[harmonic transition-state theory on rev-vdW-DF2] CH3O(ads) → CH3(ads) + O(ads) on Al/Cu-terminated η2-CuAl(001) in the b < c < a axis setting (remark: this method missed its lab check on barriers): lg(k_fwd/s⁻¹) at 200 °C = -1.4, lg(k_fwd/s⁻¹) at 300 °C = 1.4, lg(k_fwd/s⁻¹) at 400 °C = 3.4, log10 of the reverse reaction rate per site in s⁻¹ at unit coverages and 300 °C = -7.4
[PBEsol on r²SCAN+rVV10 geometries] Mo(110)/w-Al0.67Sc0.33N(0001)/Mo(110) capacitor in short circuit, 8 cation planes thick, ordered alloy with zigzag chains of the rarer cation, bcc Mo strained to fit the film, abrupt single-domain model, with Nb in place of the metal of the electrode's first plane at its top interface (remark: not checked against measurements): ΦBn(P↑) − ΦBn(P↓), averaged over both interfaces = 0.11 eV, areal energy difference ΔE/A (polarised up minus polarised down) = 0.39 J/m2
[r2SCAN] amorphous mixed oxide of indium, gallium and zinc in the atomic proportions 1:3:6, O atom (bonded to 4 Zn; 3.22 Å from the defect) at interstitial H (charge +1; as a hydroxyl; nearest metals Zn at 2.3 Å, Zn at 2.4 Å, Ga at 2.5 Å, Zn at 2.6 Å and Ga at 2.7 Å) (remark: not checked against measurements; a learned potential made the glass; without the cell's charged background, about 0.2 eV higher per unit of positive charge; with the core hole its sign may differ): O 1s XPS binding energy shift (initial-state approximation) referenced to the mean of all O sites in the defect-free film = -0.06 eV, initial-state O 1s core-level shift (CLS) from the same atom's binding energy in the pristine structure = 0.16 eV
[DD-RSH-CAM] ordered In0.25Al0.75P (space group P-43m, #215), Sr_In defect, an ordered alloy: d_min(Sr–P), q = +3 = 2.93 Å, off-center displacement of Sr (charge state +3) = 0.87 Å, d_min(Sr–P), q = +2 = 2.88 Å, off-center displacement of Sr (charge state +2) = 0.78 Å, d_min(Sr–P), q = 0 = 2.79 Å, off-center displacement of Sr (charge state 0) = 0.37 Å
[r²SCAN+rVV10] amorphous InGaZnO4 with 6.9 OH/nm², band of the Ga-O stretch of OH bonded to Ga and In (one mode per cell) at the reacting site before the step O-GaMe2* + H2O → O-GaMe(OH)* + CH4 (earlier: GaMe3 binds at O-H and loses Me as CH4), 1.2 nm² cell (remark: not checked against measurements; one small patch, and a learned potential made the glass; less sure, as it couples to atoms that were held): IR intensity per cell with the field normal to the surface = 1.3 km/mol
[r2SCAN] amorphous mixed oxide of indium, gallium and zinc in the atomic proportions 5:1:3, Zn atom (bonded to 5 O; 3.76 Å from the defect) at an O vacancy with one H 3.0 Å away (charge -1; as H on metal; the missing O was bonded to 1 Ga and 2 Zn; the metals nearest to the vacant site are Ga at 1.6 Å, Zn at 1.7 Å, Zn at 2.0 Å, Zn at 3.0 Å and Zn at 3.2 Å) (remark: not checked against measurements; a learned potential made the glass; it may ionize in a larger cell; metals trap two of the electrons, and in HSE06 such forms are almost never as stable as charge +1; without the cell's charged background, about 0.2 eV higher per unit of positive charge; with the core hole its sign may differ): Zn 1s XPS binding energy shift (initial-state approximation) referenced to the mean of all Zn sites in the defect-free film = -0.28 eV, initial-state Zn 1s core-level shift (CLS) from the same atom's binding energy in the pristine structure = -0.17 eV
[LAK on r²SCAN geometries] amorphous Ga-Zn oxide (Ga:Zn = 2:1), O atom (bonded to 2 Ga and 1 Zn; 2.69 Å from the defect) at interstitial H (charge -1; as a hydroxyl; nearest metals Ga at 2.5 Å, Zn at 2.5 Å, Zn at 2.5 Å, Ga at 3.0 Å and Ga at 3.0 Å) (remark: such values missed their lab check; a learned potential made the glass; metals trap two of the electrons; includes a lasting rearrangement of the glass): C_Q(¹⁷O) = 5.40 MHz
[r²SCAN on HSE06 geometries] monoclinic HfO2 (space group P21/c), La on Hf's site next to W on Hf's site, charge -1, spin 1, about C1 symmetry, nucleus: Hf with 7 O at 2.04 to 2.24 Å, 3.49 Å from the atom with the most spin (remark: hardly checked against measurements for such a metal; the isotropic part lacks core polarization): isotropic component of the ¹⁷⁷Hf hyperfine tensor = 4.50 MHz, ¹⁷⁷Hf anisotropic hyperfine parameter b (A∥ = a + 2b) = 0.20 MHz